DFT results

ωB97M-V without VV10//ωB97X-D3(BJ) predicts that gaseous Mo(C6H6)(CO)3 (name: (benzene)tricarbonylmolybdenum) has a permanent dipole moment of 5.55 D. ωB97M-V//r2SCAN+rVV10 predicts that the reaction Zr* + NbF5(g) → [1 Nb in Zr's place, with 1 F adsorbed]* + ZrF4(g) at a top Zr atom (originally bonded to 6 O) on pristine monoclinic ZrO₂(1̄11) (1.33 nm² cell) (remark: not checked against measurements) has a ΔE of the conversion reaction of -0.77 eV. HSE06-D3(BJ)//r2SCAN+rVV10 predicts that the etch step (*C)3SiF + HF(g) + H2O(g) → (*C)2SiF2 + *CH + H2O(g) (HF breaking the Si-C back bond, with H2O as the proton's relay) on H-covered 4H-SiC(0001) with one adatom bound to each topmost Si (0.98 nm² cell) (remark: on the hexagonally stacked one of this polytype's two terraces) has a calculated electronic band gap of the thin slab prior to the step, with surface states included of 3.42 eV, a highest occupied level of the slab relative to the vacuum level before reaction of -6.71 eV, a lowest unoccupied level of the slab relative to the vacuum level before reaction of -3.29 eV, a calculated E_LUMO − E_HOMO of the reacted thin slab (surface states counted, any gas product removed) of 3.38 eV, a position of the slab's highest occupied electronic level after the step and loss of any gaseous product (vacuum level set to zero) of -6.78 eV and an E_LUMO of the reacted slab (E_vac = 0, any gas product removed) of -3.40 eV. HSE06 ΔSCF on r2SCAN+rVV10 geometries predicts that a Cl atom (in ClMoO2; bonded to Mo) of the adsorbed product of the step MoO2Cl2 → MoO2Cl* + Cl* on bare GaAs(110) (coverage 0.74 per nm²) (remark: its lab check passed, but had no case like this; the product may have lower forms; less sure, as electrons probably drifted into a level that the hole pulls down) has an EB(Cl 2p3/2) (adsorbate-free surface E_vac = 0, calibrated to one experimental line) of 204.37 eV. harmonic transition-state theory on optB88-vdW//rev-vdW-DF2 gives the reaction CH3OH* → CH3O* + H* on Ru(0001) precovered with 1.3 (EtCp) per nm² (1.59 nm² cell) (remark: the same calculation in rev-vdW-DF2 missed its lab check on clean surfaces' barriers; any barrier to entering the layer is left out) a common logarithm of the reaction probability per surface collision from the gas phase at 300 °C, layer blocking not included of -1.3. r2SCAN ΔSCF on HSE06 geometries gives an added Si atom (bonded to 4 O at 1.60 to 1.68 Å; 2.2 Å into the amorphous InGaZnO4 from the interface) at Si on Ga's site with added H (charge +2; 2.2 Å into the amorphous InGaZnO4 from the interface) in a stack of non-crystalline Al₂O₃ layer over a non-crystalline InGaZnO₄ underlayer (remark: atoms' shifts narrowly missed their lab check; one small model of the interface; includes a wider rearrangement of the stack) a Si 2p core-level binding energy referenced to the a-InGaZnO₄ VBM (calibrated against one experimental line) of 100.64 eV. DFT (PBEsol) gives the band of the torsion of CH3 bonded to C (mixed with the skeletal bend at Hf bonded to three N and O; skeletal bend at N bonded to two C and Hf; one mode per cell) at the reacting site after the step O-H* + Hf(NEtMe)4 → O-Hf(NEtMe)3* + HNEtMe on fully passivated Si(100)-2×1 with one OH on each dimer atom along one side of the row and one H on each along the other (1.2 nm² cell) (remark: not checked against measurements; the product may have lower forms; rough, from few k-points) an infrared intensity per cell, sum of the two in-plane polarizations of 11 km/mol. transition-state theory on ωB97M-V//r2SCAN+rVV10 (no better than guessing on published processes) gives the initial uptake of tetrakis(dimethylamido)hafnium after the inhibitor butanethiol (100 Pa; a full layer wherever it stays) on Si0.5Ge0.5(100)-(2×1), with one H on each dimer atom versus amorphous HfO2 with 6.7 OH per nm² (precursor at 10 Pa) (remark: r2SCAN+rVV10 missed its lab check on sticking probabilities; first steps on ideal surfaces, not a film's selectivity; one patch of a glass that a learned potential made; the limits are for a further step that takes 1 s or no time; this approach missed its lab check on selectivity; uptake on H-terminated SiGe may be too low; uptake on HfO2 may be too low) a low end of the range for log10 of the rate of uptake on H-capped SiGe normalised to that on HfO₂ at 250 °C of -4.8, a low end of the range for log10 of the rate of uptake on H-capped SiGe normalised to that on HfO₂ at 350 °C of -5.0, an upper bound on log10 of the uptake rate ratio of H-terminated SiGe to HfO₂ at 250 °C of -1.9 and an upper bound on log10 of the uptake rate ratio of H-terminated SiGe to HfO₂ at 350 °C of -0.8.